Computed values

PBEsol on HSE06 geometries predicts that N on O's site with added H (charge +6; 4.0 Å into the amorphous InGaZn4O7 from the interface; nearest its centre are Zn at 1.7 Å, O at 1.8 Å and H at 2.1 Å) in a stack of amorphous HfO2 on amorphous InGaZn4O7 (remark: atoms' shifts narrowly missed their lab check; one small model of the interface; includes a wider rearrangement of the stack; an unsure alignment; atoms move off their sites) has an initial-state Zn 2p binding-energy shift caused by the defect (one atom 4.1 Å from the defect's centre) of 0.91 eV, an initial-state Zn 2p binding-energy shift caused by the defect (one atom 4.3 Å from the defect's centre) of 0.20 eV, an initial-state Zn 2p binding-energy shift caused by the defect (one atom 4.4 Å from the defect's centre) of 0.53 eV, an initial-state O 1s binding-energy shift caused by the defect (one atom 4.5 Å from the defect's centre) of 0.43 eV and an initial-state O 1s binding-energy shift caused by the defect (one atom 4.9 Å from the defect's centre) of 0.49 eV.
harmonic transition-state theory on RPBE//rev-vdW-DF2 gives the reaction Rh(cod)(Cp)* → Rh(cod)* + (Cp)* on Rh(111) precovered with 1.3 (Cp) per nm² (1.57 nm² cell, cod: 1,5-cyclooctadiene) (remark: the path may rise further; only an estimate, as no saddle converged; may be too fast, as any rise to the separated fragments isn't counted; the reactant is unbound in this method, so this means little) a log10 of the forward rate constant in s⁻¹ (200 °C) of 8.0, a log10 of the forward rate constant in s⁻¹ (300 °C) of 8.8 and a log10 of the forward rate constant in s⁻¹ (400 °C) of 9.4.
DD-PBE0 on HSE06 geometries gives a defect pair of Hf at the Al position and Zr at the Al position in wurtzite AlN (charge +1, spin 1/2, about C1 symmetry, nucleus: Al with 4 N at 1.86 to 1.90 Å, 5.4 Å from the atom with the most spin) a quadrupole coupling eQVzz/h of ²⁷Al of -3.59 MHz and a net spin on the atom (in its Voronoi cell) of 0.005 electrons.
HISS predicts that an O vacancy with added NH near the interface of amorphous SiO2 on amorphous InGaZnO4 (6.4 Å into the amorphous InGaZnO4 from interface 1) (remark: one site in one model; a nearby site is lower; a lower state of another sort isn't counted; a lower structure may be missing; the passivant doesn't stay bonded at the defect; includes a wider rearrangement of the stack; an unsure charge correction; not checked against measurements) has a binding energy (positive if bound) relative to a free NH radical (Fermi level at the VBM of amorphous InGaZnO4) of 11.21 eV and a binding energy (positive if bound) relative to a free NH radical (Fermi level at mid-gap of amorphous InGaZnO4) of 4.10 eV.
r²SCAN+rVV10//rev-vdW-DF2 gives the surface reaction CO(a) → C(a) + O(a) on the Ir(100) facet (remark: the same calculation in rev-vdW-DF2 missed its lab check) an activation barrier from the adsorbed reactant of 2.19 eV and an energy of the transition state relative to the gas-phase reactant of -0.29 eV.
RPBE at r²SCAN's lattice predicts that Ga on As's site next to N on As's site in zinc-blende GaAs (F-43m) (charge -2, Cs symmetry, local vibrational mode: the 3rd highest of 3) has a harmonic wavenumber (64-site cell, one k-point) of 413 cm-1.
RPBE//r²SCAN+rVV10 gives the reaction Ga* + 3 F* + 2 THF(g) → Ga vacancy + GaF3(THF)2(g) at a top Ga atom (originally bonded to 3 F and 2 O) on fluorinated β-Ga2O3(010), with 11.6 F per nm² (1.37 nm² cell) (remark: not checked against measurements; the surface is metastable, as it has a lower form) an overall reaction energy per atom removed of 1.10 eV.
r²SCAN+rVV10 predicts that an unsupported 6-cation-layer (100) slab cleaved from ferroelectric o-HfO2 (Pca21) (polar axis c, 1×2 cell, bare, doped with 1 Zr for Hf per 51 Å² cell, dopants in the outermost cation layer) (remark: not checked against measurements) has a solution energy (taking up monoclinic ZrO2 and giving off monoclinic HfO2) of -0.168 eV per Zr and a change on doping in the vacuum-level step (face near the dopants minus far face) of -0.06 eV.